Calculations on heavily doped SiGe (F-43m) with 3.12% substitution of Si by Mn ([Mn] = 7.3×10²⁰ cm⁻³) (periodically doped ordered alloy, neutral impurities, r2SCAN cell parameters from before doping, excluding SOC) with HSE06 on r2SCAN geometries (remark: not checked against measurements; the valence band edge is ill-defined) yield a mean energy of the second-lowest minority-spin Mn d level in the conduction band (above the valence band edge) of 3.40 eV, a bottom of the second-lowest minority-spin Mn d level in the conduction band (above the valence band edge) of 3.35 eV, a top of the second-lowest minority-spin Mn d level in the conduction band (above the valence band edge) of 3.52 eV, a filling of the second-lowest minority-spin Mn d level in the conduction band of 0.0 % and a share on Mn of the second-lowest minority-spin Mn d level in the conduction band of 30 %.
Calculations on Fd-3m Si_(1−x)Mn_x with x = 1.56% (7.7×10²⁰ substitutional Mn atoms per cm³) (ordered doping, neutral -43m-symmetry centers, lattice parameters constrained to undoped r2SCAN values, excluding spin-orbit coupling) with HSE06 on r2SCAN geometries (remark: not checked against measurements; the valence band edge is ill-defined) yield a mean energy of the second-lowest minority-spin Mn d level in the conduction band (above the valence band edge) of 2.42 eV, a bottom of the second-lowest minority-spin Mn d level in the conduction band (above the valence band edge) of 2.36 eV, a top of the second-lowest minority-spin Mn d level in the conduction band (above the valence band edge) of 2.47 eV, a filling of the second-lowest minority-spin Mn d level in the conduction band of 0.0 % and a share on Mn of the second-lowest minority-spin Mn d level in the conduction band of 41 %.